First-principles data

Q: What does r²SCAN+rVV10 give for Cu2SiTe3 (Cc)?
A: The valence-band hole effective mass at an angle of 3° to the reciprocal axis c* is 0.11 m_0, the hole effective mass along the b axis is 0.98 m_0 and the hole effective mass at 3° from the a axis is 1.5 m_0.

Q: What does r²SCAN+rVV10 shifted to the HSE06 gap give for C12H14BrCuN2 (P-1)?
A: The refractive index for 589 nm light polarised at an angle of 31° to the a-axis is 1.65, the refractive index at 589 nm for light polarized at 41° to b is 1.91 and the refractive index at 589 nm at 37° to the c axis is 2.02.

Task: estimate the DFT-r2SCAN result for holmium pentaphosphide (HoP5) (P21/m).
Answer: density of states effective mass for electrons 0.72 m_0, effective density of states for electrons at T = 300 K 1.5e+19 cm⁻³, energy separation between the two lowest conduction bands 0.74 eV, effective mass of holes 0.74 m_0, DOS effective mass m*_DOS (holes) 0.75 m_0 and effective density of states in the valence band at 300 K 1.6e+19 cm⁻³

Task: estimate the DFT-r2SCAN result for LaScPd2Si2 (P-3m1).
Answer: Bader volume averaged over La sites 22.7 Å^3, Bader volume averaged over Sc sites 10.2 Å^3, Bader volume averaged over Pd sites 21.9 Å^3 and Bader volume averaged over Si sites 19.7 Å^3